Calculated properties

crystal	theory	remark	result
amorphous Hf76Si24 oxide	r²SCAN+rVV10	a learned potential made the glass	specific mass 7.67 g/cc
a-Al0.56Mg0.33Ti0.11O1.39	r²SCAN+rVV10	a learned potential made the glass	gravimetric density 3.150 g/cc; Young's modulus (Y) 130.279 GPa; mean number of nearest neighbours around a cation 4.693; mean bond length ⟨d⟩ 1.893 Å; energy of formation -3.150 eV atom⁻¹
a-Si0.73Y0.22B0.05O1.865	r²SCAN+rVV10	a learned potential made the glass	gravimetric density 2.846 g/cc; Young's modulus (Y) 68.053 GPa; mean number of nearest neighbours around a cation 4.423; mean bond length ⟨d⟩ 1.823 Å; energy of formation -3.125 eV atom⁻¹
a-Si0.6Ca0.3Al0.1O1.65	r²SCAN+rVV10	a learned potential made the glass	specific mass 2.65 g/cc
amorphous Zr90Hf10 oxide	r²SCAN+rVV10	a learned potential made the glass	gravimetric density 5.982 g/cc; Young's modulus (Y) 147.738 GPa; mean number of nearest neighbours around a cation 6.625; mean bond length ⟨d⟩ 2.134 Å; energy of formation -3.675 eV atom⁻¹
B12Fe72Nb16 metallic glass	r2SCAN	a learned potential made the glass	specific mass 7.73 g/cc
amorphous Sn55In35Ga10 oxide	r²SCAN+rVV10	a learned potential made the glass	gravimetric density 6.534 g/cc; Young's modulus (Y) 116.526 GPa; mean number of nearest neighbours around a cation 5.710; mean bond length ⟨d⟩ 2.084 Å; energy of formation -1.784 eV atom⁻¹
a-Ga30Ge37Te33	r²SCAN+rVV10	a learned potential made the glass	gravimetric density 5.364 g/cc; Young's modulus (Y) 51.417 GPa; average coordination number 3.577; mean bond length ⟨d⟩ 2.588 Å; energy of formation -0.062 eV atom⁻¹
a-Si0.61Ca0.2La0.19O1.705	r²SCAN+rVV10	a learned potential made the glass	specific mass 3.44 g/cc
amorphous Al80B20 oxide	r²SCAN+rVV10	a learned potential made the glass	specific mass 3.04 g/cc
Co21Fe59Ga7Zr13 metallic glass	r2SCAN	a learned potential made the glass	specific mass 7.73 g/cc
a-Hf0.5Si0.23Lu0.16Al0.11O1.865	r²SCAN+rVV10	a learned potential made the glass	specific mass 7.00 g/cc
amorphous Ge36As28Te26S10	r²SCAN+rVV10	a learned potential made the glass	gravimetric density 4.989 g/cc; Young's modulus (Y) 32.564 GPa; average coordination number 3.007; mean bond length ⟨d⟩ 2.535 Å; energy of formation 0.038 eV atom⁻¹
a-Zn0.53Sn0.38Ga0.09O1.425	r²SCAN+rVV10	a learned potential made the glass	specific mass 6.07 g/cc
Al5Ni82P13 metallic glass	r2SCAN	a learned potential made the glass	specific mass 8.18 g/cc
a-Zr0.76Al0.24O1.88	r²SCAN+rVV10	a learned potential made the glass	specific mass 5.04 g/cc